First-principles data

When Cs2CrNp2S6 in C2/m, no. 12 is calculated with r²SCAN+rVV10, the Cs 5p PDOS per atom integrated over occupied states is 6.0, the Cr 3d PDOS per atom integrated over occupied states is 4.6, the Np 6d PDOS per atom integrated over occupied states is 2.1, the Np 5f PDOS per atom integrated over occupied states is 4.0 and the S 3p PDOS per atom integrated over occupied states is 4.7. When Ni2In9 in P2/m is calculated with r2SCAN, the unscreened free-carrier plasma energy ħω_p is 5.50 eV, the lowest principal unscreened plasma frequency is 5.05 eV, the energy of the lowest plasmon mode is 11.44 eV, the plasmonic quality factor −ε1/ε2 at 633 nm is 0.82, the solar absorptivity of the opaque material is 22 % and the T_vis of a 10 nm film is 15 %. We ran r²SCAN+rVV10 on K2BrCl8 in P-1, no. 2 and found that its hull distance is 95 meV/atom, its cohesive energy is 2.14 eV per atom and its ρ_calc is 2.29 g cm⁻³. When Mn3Fe in Pmmm, no. 47 is calculated with r2SCAN, the L* (CIELAB colour) is 78, the color coordinate a* is 1, the CIE 1976 b* coordinate is 1 and the CIELAB chroma C* is 2. When Y2CuIn in Fm-3m is calculated with r2SCAN, the D(EF) is 0.61 per eV per atom. We ran r2SCAN on Y2Cd3Pb3 in Pmmm, no. 47 and found that its yttrium 4d density of states at the Fermi energy per eV per yttrium atom is 0.71, its cadmium 4d density of states at the Fermi energy per eV per cadmium atom is 0.007, its lead 6s density of states at the Fermi energy per eV per lead atom is 0.048 and its lead 6p density of states at the Fermi energy per eV per lead atom is 0.30. When ZnNiCr4O8 in Cm, no. 8 is calculated with r²SCAN+U, the O 2p PDOS per atom integrated over occupied states is 5.1 and the normalized first moment of the occupied O 2p projected density of states about the VBM is -3.83 eV. We ran r²SCAN+U shifted to the HSE06 gap on Sr2FeO3 in Immm and found that its refractive index n (λ → ∞) is 2.02, its electronic part of the relative permittivity (εel) is 4.08, its n(589 nm) is 2.11, its long-wavelength birefringence is 0.122, its Δn(589 nm) is 0.200 and its E_onset (direct absorption, α = 1/μm) is 3.15 eV. We ran r2SCAN on GdAg2O4 in C2/c, no. 15 and found that its me* (3° from [001]) is 1.8 mₑ, its effective mass of conduction electrons along a direction inclined 3° to the reciprocal lattice vector a* is 3.3 mₑ and its conduction-band effective mass along b is 3.8 mₑ. We ran r2SCAN on InSbS4 in Imma, no. 74 and found that its hull distance is 73 meV/atom, its cohesive energy is 3.17 eV per atom, its ρ_calc is 4.20 g cm⁻³ and its formation energy with SOC is -0.375 eV per atom. We ran r²SCAN+rVV10 on Ca2Bi in I4/mmm, no. 139 and found that its shortest Ca–Bi bond length is 3.20 Å. When Na2SrOsCl8 in P2/m, no. 10 is calculated with HSE06, the computed bandgap energy is 1.89 eV.